First-principles data

Si6Ta2W in C222
functional: r²SCAN-L
energy of formation: -0.27 eV/atom

GeSe6TiZr in R3
functional: r2SCAN
density of states within about 0.2 eV of the Fermi level: 0.247 states/eV per atom

AlB2-type B2Mg in P6/mmm, +1.5% [11-20] uniaxial strain
functional: LDA
lowest optical phonon at the zone centre (negative if imaginary): 340.5 cm⁻¹

AlCo3 in Fm-3m
functional: r2SCAN
remark: without LO-TO splitting
top optical phonon: 360 cm-1

Al3Ni2 in Immm, -2% biaxial strain parallel to (100)
functional: LDA
density of states within about 0.2 eV of the Fermi level: 0.413 states/eV per atom

Ba4TeSeH4 in Cmmm
functional: MS2
remark: doubtful: it includes the strain energy of another functional's geometry
energy of formation: -1.17 eV/atom

AlCoIrZr in F-43m
functional: r2SCAN
volume: 15.1 Å³/atom

Al2SSe in Cm
functional: HSE06+D3(BJ)
computed band gap: 2.25 eV

As6Ga5In in P3m1, constrained to the InGa5P6 lattice
functional: LDA
computed band gap: 0.34 eV

TiZn10Zr in C2/m
functional: r²SCAN+SOC
energy of formation: -0.16 eV/atom

C40 CrSi2 in P6222
functional: HSE06
energy of formation: -0.06 eV/atom
measured: formation enthalpy -24 kcal/mol, or -0.347 eV/atom (C40)

MgBeGe2As4 in I-4
functional: PBEsol
computed smallest direct gap: 0.692 eV

BBaBrO3Pb in P3, +2.4% biaxial strain parallel to (0001)
functional: HSE06
computed band gap: 5.13 eV

CaZnSiTe4 in I-4
functional: LAK
remark: doubtful
hole mass (harmonic mean over directions): 0.871 m_e

FeRh4 in I4/m
functional: r2SCAN
remark: not the ground state
net moment: 0.84 μB/atom

stannite Cu2GeHgS4 in I-42m, +0.5% biaxial strain parallel to (110)
functional: PBEsol
remark: without LO-TO splitting
top optical phonon: 364 cm-1

As3In5PSb in R3m
functional: PBEsol
bulk modulus: 54 GPa

Rb2CaThS4 in P2/m
functional: optB88-vdW
computed band gap: 2.30 eV

H4S2SeTeY4 in C2/m
functional: MN15-L
computed smallest direct gap: 2.371 eV

As3BiGa4 in Amm2
functional: r2SCAN
computed band gap: 0.00 eV

F2NiO2 in P-1, -2.4% [010] uniaxial strain
functional: rVV10
remark: without LO-TO splitting
top optical phonon: 1183 cm-1

RbIn2BiI6 in R3
functional: HISS
computed band gap: 2.61 eV

Al4GdY in F-43m
functional: PBEsol
density: 4.920 g/cm³
mean distance to the nearest neighbour: 2.923 Å
lattice constant a: 7.819 Å
mean distance from the Gd site to its 16 nearest neighbours: 3.278 Å

ZrTiNi in P4/nmm
functional: r²SCAN-L
volume: 16.6 Å³/atom